At the PBE0-D3(BJ)/SMD//B3LYP-D4 with no outer waters level, the aqueous conversion of [Ga(CH3N5)2(OH)2(H2O)2]⁺ (octahedral, singlet, ligand bound by 2 ring N, protonated at ring N ×2) to [Ga(CH3N5)2(OH)2(H2O)]⁺ (trigonal bipyramidal, singlet, ligand bound by 2 ring N, protonated at ring N ×2) (balanced by liquid water; ligand, in any protonation state: 5-aminotetrazolate) (remark: not checked against measurements) shows a standard Gibbs energy change at 25 °C of -6.7 kJ/mol.
According to PBE0-D3(BJ)/SMD//B3LYP-D4 with no outer waters, the aqueous conversion of [La(C2O4)(H2O)7]⁺ (capped square antiprismatic, singlet, ligand bound by 2 carboxyl O) to [La(C2O4)(H2O)6]⁺ (dodecahedral, singlet, ligand bound by 2 carboxyl O) (balanced by liquid water; ligand, in any protonation state: oxalate) (remark: not checked against measurements) has a standard Gibbs energy change at 25 °C of -4.6 kJ/mol.
According to ωB97M-V/SMD//B3LYP-D4 with 12 explicit outer waters and a learned potential's vibrations, the aqueous conversion of [Ta(SO3)(OH)3(H2O)] (octahedral, singlet, ligand bound by 2 O) to [Ta(HSO3)(OH)4(H2O)] (octahedral, singlet, ligand bound by 1 O, protonated at O) (balanced by liquid water; ligand, in any protonation state: sulfite) (remark: not checked against measurements; unsure by about 10 kJ/mol) has a standard Gibbs energy change at 25 °C of 24.0 kJ/mol.
According to LC-ωPBE-D3(BJ)/SMD//B3LYP-D4 with no outer waters, the aqueous conversion of [Ce(SO4)2(OH)(H2O)3]⁻ (distorted dodecahedral, singlet, ligand bound by 4 sulfuryl O) to [Ce(SO4)2(OH)(H2O)4]⁻ (capped square antiprismatic, singlet, ligand bound by 4 sulfuryl O) (balanced by liquid water; ligand, in any protonation state: sulfate) (remark: not checked against measurements) has a standard Gibbs energy change at 25 °C of 20.7 kJ/mol.
According to PBE0-D3(BJ)/SMD//B3LYP-D4 with no outer waters, the aqueous conversion of [SrF(H2O)7]⁺ (distorted square antiprismatic, singlet) to [SrF(H2O)6]⁺ (pentagonal bipyramidal, singlet) (balanced with H2O(l)) (remark: not checked against measurements) has a standard Gibbs energy change at 25 °C of 9.6 kJ/mol.
According to ωB97M-V/SMD//B3LYP-D4 with no outer waters, the aqueous conversion of [Ce(NH3)(OH)(H2O)6]²⁺ (distorted square antiprismatic, doublet) to [Ce(NH3)(OH)(H2O)5]²⁺ (pentagonal bipyramidal, doublet) (balanced with H2O(l)) (remark: not checked against measurements) has a standard Gibbs energy change at 25 °C of 3.0 kJ/mol.
At the r2SCAN-D4/SMD//B3LYP-D4 with no outer waters level, the aqueous conversion of [Zn(C2H5O7P2)(H2O)4]⁻ (octahedral, singlet, ligand bound by 2 phosphoryl O, protonated at alcohol O and phosphoryl O) to [Zn(C2H5O7P2)(H2O)2]⁻ (tetrahedral, singlet, ligand bound by 2 phosphoryl O, protonated at alcohol O and phosphoryl O) (balanced by liquid water; ligand, in any protonation state: 1-hydroxyethane-1,1-diphosphonate) (remark: not checked against measurements) shows a standard Gibbs energy change at 25 °C of 14.8 kJ/mol.
At the LC-ωPBE-D3(BJ)/SMD//B3LYP-D4 with no outer waters level, the aqueous conversion of [CoCl2(OH)(H2O)3] (octahedral, singlet) to [CoCl2(OH)(H2O)2] (trigonal bipyramidal, quintet) (balanced with H2O(l)) (remark: not checked against measurements; a closed shell was kept, though an open one is lower) shows a standard Gibbs energy change at 25 °C of -17.8 kJ/mol.
According to ωB97M-V/SMD//B3LYP-D4 with no outer waters, the aqueous conversion of [BiCl3(H2O)3] (octahedral, singlet) to [BiCl3(H2O)] (seesaw, singlet) (balanced by liquid water) (remark: not checked against measurements) has a standard Gibbs energy change at 25 °C of -11.3 kJ/mol.
At the ωB97M-V/SMD//B3LYP-D4 with no outer waters level, the aqueous conversion of [Ni(HO2)3(H2O)3]⁻ (octahedral, triplet, ligand bound by 3 O, protonated at O ×3) to [Ni(HO2)3(H2O)2]⁻ (square pyramidal, triplet, ligand bound by 3 O, protonated at O ×3) (balanced by liquid water; ligand, in any protonation state: peroxide) (remark: not checked against measurements) shows a standard Gibbs energy change at 25 °C of 13.9 kJ/mol.
At the ωB97M-V/SMD//B3LYP-D4 with no outer waters level, the aqueous conversion of [Mg(C2H6O7P2)(H2O)4] (octahedral, singlet, ligand bound by 2 phosphoryl O, protonated at alcohol O and phosphoryl O ×2) to [Mg(C2H6O7P2)(H2O)5] (octahedral, singlet, ligand bound by 1 phosphoryl O, protonated at alcohol O and phosphoryl O ×2) (balanced by liquid water; ligand, in any protonation state: 1-hydroxyethane-1,1-diphosphonate) (remark: not checked against measurements) shows a standard Gibbs energy change at 25 °C of 5.0 kJ/mol.
According to ωB97M-V/SMD//B3LYP-D4 with no outer waters, the aqueous conversion of [WO(O2)2(OH)2]²⁻ (distorted pentagonal bipyramidal, singlet, ligand bound by 4 O) to [WO2(O2)2]²⁻ (pentagonal pyramidal, singlet, ligand bound by 4 O) (balanced by liquid water; ligand, in any protonation state: peroxide) (remark: not checked against measurements) has a standard Gibbs energy change at 25 °C of -5.8 kJ/mol.
At the ωB97M-V/SMD//B3LYP-D4 with no outer waters level, the aqueous conversion of [Co(CH2N5)(H2O)5]²⁺ (octahedral, quintet, ligand bound by 1 ring N) to [Co(CH3N5)(OH)(H2O)4]²⁺ (octahedral, singlet, ligand bound by 1 ring N, protonated at ring N) (balanced by liquid water; ligand, in any protonation state: 5-aminotetrazolate) (remark: not checked against measurements; a ligand is largely a radical, so the oxidation state is only formal) shows a standard Gibbs energy change at 25 °C of 42.6 kJ/mol.
At the ωB97M-V/SMD//B3LYP-D4 with 12 explicit outer waters and a learned potential's vibrations level, the aqueous conversion of C4H7NO4 (singlet, closed by a hydrogen bond from an acidic OH to another of its oxygens, protonated at amine N and carboxyl O) to C4H7NO4 (singlet, protonated at amine N and carboxyl O) (ligand, in any protonation state: L-aspartate) (remark: not checked against measurements; unsure by about 10 kJ/mol) shows a standard Gibbs energy change at 25 °C of 0.0 kJ/mol.
At the ωB97M-V/SMD//B3LYP-D4 with 12 explicit outer waters and a learned potential's vibrations level, the aqueous conversion of [Y(SO4)(H2O)7]⁺ (square antiprismatic, singlet, ligand bound by 1 sulfuryl O) to [Y(SO4)(H2O)8]⁺ (tricapped trigonal prismatic, singlet, ligand bound by 1 sulfuryl O) (balanced by liquid water; ligand, in any protonation state: sulfate) (remark: not checked against measurements; unsure by about 10 kJ/mol) shows a standard Gibbs energy change at 25 °C of 15.0 kJ/mol.
According to PBE0-D3(BJ)/SMD//B3LYP-D4 with no outer waters, the aqueous conversion of [AgI(H2O)] (linear, singlet) to [AgI(H2O)2] (T-shaped, singlet) (balanced with H2O(l)) (remark: not checked against measurements) has a standard Gibbs energy change at 25 °C of 4.2 kJ/mol.